Rh-Ru compound RhRu7 (space group Fm-3m) by DFT (LDA) (remark: doubtful: it includes the strain energy of another functional's geometry) → energy of formation 0.11 eV/atom
manganese cobalt silicide Mn2Co3Si (space group Cmmm) by BEEF-vdW (remark: doubtful: it includes the strain energy of another functional's geometry) → energy of formation -0.27 eV/atom
Tl4SiGeS10 (space group P1), on the lattice of In4SiGeS10 by DFT-HSE06 (remark: doubtful) → hole mass (harmonic mean over directions) 0.827 m_e
TiV2NbO8 (space group P2/m), at 5 GPa by DFT-HSE06 → net moment 0.25 μB/atom
tin oxide Sn3O4 (space group P21/c), under uniaxial strain of -1.5% in the [001] direction by B3LYP → calculated smallest direct gap 3.354 eV
strontium scandium gold oxide Sr2ScAuO6 (space group Fm-3m) by DFT-PBEsol → Poisson's ratio (Hill average) 0.270, longitudinal speed of sound in a polycrystal 6.374 km/s, transverse speed of sound in a polycrystal 3.579 km/s, elastic Debye temperature 506.6 K
Cd5BeS3Te3 (space group Cm), -2.4% (001) biaxial strain by DFT-r2SCAN → longest distance from S to its first shell of neighbours 2.570 Å, strain normal to the (001) plane 2.778 %
ZnAlSbSe (space group R3m) by PBEsol+U → lowest optical phonon at the zone centre (negative if imaginary) 49.12 cm⁻¹
W-Ni compound WNi7 (space group P-6m2) by PET-OMat-S (machine-learned potential) → shear modulus (Hill average) 86.20 GPa, Young's modulus (Hill average) 228.8 GPa, elastic constant C11 353.9 GPa, elastic constant C12 177.1 GPa, elastic constant C13 133.0 GPa, elastic constant C33 388.1 GPa
Ir-Cu compound IrCu7 (space group P4/mmm) by DFT-r2SCAN → volume 11.9 Å³/atom
In4NPAs2 (space group P3m1) by PET-MAD-S 1.6 (machine-learned potential) → elastic constant C44 24.39 GPa, Poisson's ratio (Hill average) 0.318, Vickers hardness (empirical estimate) 4.300 GPa, longitudinal speed of sound in a polycrystal 4.365 km/s, transverse speed of sound in a polycrystal 2.255 km/s, elastic Debye temperature 259.7 K
In4AlP4Sb (space group Imm2), at a pressure of 2 GPa by MGGAC → onset of strong absorption (10 per μm) 3.050 eV, reflectance at 589 nm 27.32 %, refractive index at 589 nm 3.186, refractive index at 193 nm 1.553, extinction coefficient at 193 nm 2.565